First-principles data

* CsCl-type CoSi, spin-restricted: MN15-L electronic DOS in a window of about ±0.4 eV centered on the Fermi energy 0.859 states/eV per atom
* Ca2Pt2In (Immm): DFT (r2SCAN) Debye characteristic temperature from elastic data 235.3 K
* TiCr2AlC2 (P63/mmc), [0001] axis strained by +2%, remaining dimensions unchanged: HISS computed electronic band gap 0.0 eV
* perovskite KTaO3: DFT (LDA) Poisson's ratio (Hill) 0.242, longitudinal wave velocity of the polycrystalline aggregate 7.442 km/s, transverse wave speed c_T in a polycrystalline solid 4.339 km/s, Debye characteristic temperature from elastic data 622.1 K; vs lab value: Poisson's ratio 0.27, Debye temperature 594 K (cubic perovskite, from elastic constants)